First-principles data

Formula	Space group	System	Functional	Remark	Result
hydroxylated m-HfO2(-111) (terminal OH: 2.3 per nm², bridging OH: 2.3 per nm²)	-	ordered monolayer of the silanetriol C12H28O3Si (O-H* + R-Si(OH)3 → O-Si(OH)2R* + H2O, R = dodecyl)	optB88-vdW on rev-vdW-DF2 geometries	not checked against measurements; the silanes aren't cross-linked; a small difference, which magnifies errors; at one density or more, protons moved, so the layer isn't quite the equation's product; at one density or more, includes a rearrangement of the surface	reaction energy per added molecule (on going from 2.29 to 4.58 per nm², negative if favourable) -1.8 eV
h-BN	P63/mmc	O on N's site next to O on N's site, at the measured lattice, charge -1, spin 1/2, about C1 symmetry, nucleus: O with 2 B at 1.37 Å, part of the defect, 2.56 Å from the atom with the most spin	PBEsol on HSE06 geometries	-	isotropic ¹⁷O hyperfine coupling a -2.94 MHz; axial ¹⁷O hyperfine coupling b (A∥ = a + 2b) -0.62 MHz; net spin on the atom (in its Voronoi cell) 0.007 electrons
clean AlN(10-10) surface	-	ordered monolayer of the thiol C7H8S (R-SH → RS* + H*, R = benzyl, H* on a surface anion), molecular coverage 2.59 nm⁻², 2 per periodic cell	BEEF-vdW on rev-vdW-DF2 geometries	not checked against measurements	reaction energy per molecule (from the uncoated surface and the gas, negative if favourable) -3.07 eV
α-cristobalite SiO2(101) with 4.9 single silanols per nm²	-	band of the rock of CH3 bonded to Si (mixed with the antisymmetric Si-C stretch of CH3 bonded to Si; the 2nd highest in wavenumber of 3 such; 2 modes per cell) at the reacting site before the step O-SiMe3* + AlMe2(OiPr) → O-AlMe(OiPr)* + SiMe4 (earlier: SiMe3(NMe2) binds at O-H and loses NMe2 as HNMe2), 1.6 nm² cell	r²SCAN+rVV10	-	share of the named motion in the band 58 %
HF + H3O⁺ etching of the B–N bond of B(NH2)2–NHB(NH2)2 in water, a cluster representation of boron nitride	-	3 additional explicit water molecules, 1 M preassociated etchant, associative pathway	ωB97M-V/C-PCM//B3LYP-D4	this method missed its lab check	Gibbs energy of the fourth intermediate relative to the separated reactants (adduct, 25 °C) -89.2 kJ/mol; Gibbs energy of the fifth transition state relative to the separated reactants (B-N breaks, 25 °C) -38.2 kJ/mol; Gibbs energy of the product complex relative to the separated reactants (25 °C) -147.1 kJ/mol
bare Ir(111)	-	C atom (in C7H9; bonded to 3 C, and to Ir of the surface) of the adsorbed product of the step Ru(EtCp)2 → Ru(EtCp)* + EtCp*, coverage 0.98 per nm²	r²SCAN+rVV10	the product may have lower forms	shortest bond length C-C 1.44 Å; longest bond length C-C 1.51 Å; bond length C-Ir (to the surface) 2.20 Å; height above the adsorbate-free surface's top heavy atom 2.3 Å
RuTi	Pm-3m, No. 221	nitrogen trapped by the titanium vacancy, N surrounded by 1 Ru and 4 Ti, one Ru atom transferred from the Ru to the Ti sublattice	r²SCAN+rVV10 on rescaled r²SCAN geometries	not checked against measurements	binding energy of interstitial N to the vacancy (positive if they attract, without zero-point energy) 0.51 eV; binding energy of interstitial N to the vacancy (positive if they attract, with zero-point energy from r2SCAN) 0.51 eV
reaction Hf(cyclo[CCHCHCHCH])Cp(NH)Cl* → Hf(cyclo[CCHCHCHCH])Cp(NH)* + Cl* on Hf/N-terminated HfN(100)	-	-	rev-vdW-DF2	this method missed its lab check	activation barrier from the adsorbed reactant 0.94 eV
hydroxylated (0001) surface of α-Al2O3 with a bridging OH density of 15.3 nm⁻²	-	O atom (in C6H14AlO2; bonded to C and Al; accepting an H bond from O; one of 2 alike) of the adsorbed product of the step O-H* + Al(OiPr)3 → O-Al(OiPr)2* + iPrOH, coverage = 0.73/nm2	PBEsol ΔSCF on r²SCAN+rVV10 geometries	its lab check passed, but had no case like this; the product may have lower forms	core-level O 1s binding energy (from the vacuum level of the adsorbate-free surface, calibrated to one measured line) 534.93 eV; core-level O 1s binding-energy shift (relative to the substrate's own line) 0.59 eV
adsorbate-free Cu(110) surface	-	ordered monolayer of the amine C18H39N (R-NH2 → RNH2*, R = octadecyl), molecular coverage 3.72 nm⁻², 1 per periodic cell	optB88-vdW on rev-vdW-DF2 geometries	not checked against measurements; a thicker slab binds a little more weakly	reaction energy per molecule (from the uncoated surface and the gas, negative if favourable) -2.84 eV
second intermediate of the Si(OH)3–OSi(OSiH3)3 cluster (modelling SiO2) during hydrolytic cleavage of its Si–O bond in water	-	3 further explicit waters, in pure water, associative path; at this point: adduct	B3LYP-D4/C-PCM	-	Si-O distance (bond to the leaving group) 1.799 Å
the reaction Rh(C2H4)2(acac)* → Rh(C2H4)(acac)* + C2H4* on Rh(211) precovered with 11.2 H per nm²	-	1.78 nm² cell, acac: acetylacetonate	harmonic transition-state theory on optB88-vdW//rev-vdW-DF2	the same calculation in rev-vdW-DF2 missed its lab check on clean surfaces' barriers; DFT didn't follow the whole path; may be too fast, as any rise to the separated fragments isn't counted	log10 of the forward rate constant in s⁻¹ (200 °C) 11.1; log10 of the forward rate constant in s⁻¹ (300 °C) 11.4; log10 of the forward rate constant in s⁻¹ (400 °C) 11.7; log10 of the reaction probability per collision from the gas (300 °C, if the layer doesn't block it) 0.0
amorphous In-Zn oxide (In:Zn = 1:5)	-	O atom (neighbours Zn at 1.97 Å (which has 4 O), Zn at 2.01 Å (5 O), Zn at 2.01 Å (4 O), In at 2.21 Å (5 O)), defect-free, quenched sample 4, 1 eV broadening, energy scale calibrated to ZnO's measured peak	LAK with a full core hole on r²SCAN geometries	not checked against measurements; a learned potential made the glass	peak cross-section of the O K-edge absorption (1st of 4 peaks) 0.82 Mb; peak cross-section of the O K-edge absorption (2nd of 4 peaks) 0.83 Mb; peak cross-section of the O K-edge absorption (3rd of 4 peaks) 0.64 Mb; peak cross-section of the O K-edge absorption (4th of 4 peaks) 0.48 Mb
bare Pt(111)	-	ordered monolayer of the thiol C10H5F17S (R-SH → RS* + ½ H2, R = 1H,1H,2H,2H-perfluorodecyl), 2.5 molecules per nm², 1 per cell	rev-vdW-DF2	-	number of gauche bonds in the tails 0 per cell; mean number of bonds to the surface 2 per molecule; mean bond length from the molecule's S to the surface's Pt 2.31 Å
MgZnO2	Pmc2_1, No. 26	Sn on the Mg site, ordered alloy	G0W0@r²SCAN + r²SCAN relaxation energies	an unsure finite-size correction; a charge may not be stable; the host's gap may be too narrow; not converged with the cell's size; not checked against measurements	transition level above valence band (+2/+1) 3.27 eV
zinc-blende InP	F-43m, No. 216	antisite In on the P sublattice, charge 0, spin 1, about C3v symmetry, nucleus: In with 3 P at 2.53 to 2.56 Å and 1 In at 2.79 Å, 2.79 Å from the atom with the most spin, mean of 3 alike	HSE06	the isotropic part lacks core polarization	isotropic ¹¹⁵In hyperfine coupling a 292 MHz; axial ¹¹⁵In hyperfine coupling b (A∥ = a + 2b) 47.9 MHz